## CaAu4As (space group F-43m)
r2SCAN meta-GGA results
number of electrons in occupied 5d states per Au atom: 9.8
centre of gravity of the occupied Au 5d states with respect to the Fermi energy: -4.22 eV
number of electrons in occupied 4s states per As atom: 1.9
centre of gravity of the occupied As 4s states with respect to the Fermi energy: -10.31 eV
number of electrons in occupied 4p states per As atom: 4.0
centre of gravity of the occupied As 4p states with respect to the Fermi energy: -2.26 eV

## Ca2Cu7Zn (space group P-4m2, No. 115)
r2SCAN meta-GGA results
number of electrons in occupied 3d states per Cu atom: 9.8
centre of gravity of the occupied Cu 3d states with respect to the Fermi energy: -3.07 eV
number of electrons in occupied 3d states per Zn atom: 10
centre of gravity of the occupied Zn 3d states with respect to the Fermi energy: -7.53 eV